First-principles data

With r2SCAN+rVV10, we obtain for CuHgI3 (C2/m) an energy of formation of -0.22 eV per atom.
Calculations on K4InNp3Se8 (R-3m) with r2SCAN+rVV10 yield an energy of formation of -1.60 eV per atom.
Calculations on CsMgRuCl6 (P312) with r2SCAN+rVV10 yield an energy of formation of -1.63 eV per atom.
Calculations on SrYPdSe3 (Cmcm) with r²SCAN yield an energy of formation of -1.70 eV per atom.
Calculations on Rb3Na2CuF9 (P-3m1) with r²SCAN yield an energy of formation of -2.50 eV per atom.
With r²SCAN, we obtain for BaCuAsS3 (Pbam) an energy of formation of -1.04 eV per atom.
With r²SCAN, we obtain for CePd2Ge (Pnma) an energy of formation of -0.87 eV per atom.
With r2SCAN+rVV10, we obtain for Cs2HgTaBr6 (Pmmn) an energy of formation of -1.30 eV per atom.
With r²SCAN, we obtain for Sc2RuZn (P4/mmm) an energy of formation of -0.56 eV per atom.
With r²SCAN, we obtain for Zr12AgAl3 (P4/mmm) an energy of formation of -0.23 eV per atom.
With r²SCAN, we obtain for FrY(BH4)4 (I41/a) an energy of formation of -0.37 eV per atom.
Calculations on SrCuAu4Al2 (R-3m) with r²SCAN yield an energy of formation of -0.46 eV per atom.
With r²SCAN, we obtain for Sc3Ru2 (P4/mmm) an energy of formation of -0.48 eV per atom.
With r2SCAN+rVV10, we obtain for KHg2RhCl8 (P-1) an energy of formation of -1.10 eV per atom.
With r²SCAN, we obtain for NiRh3Pt4 (I4/mmm) an energy of formation of -0.04 eV per atom.
With r2SCAN+rVV10, we obtain for La4BiAs2Se (P2/m) an energy of formation of -1.82 eV per atom.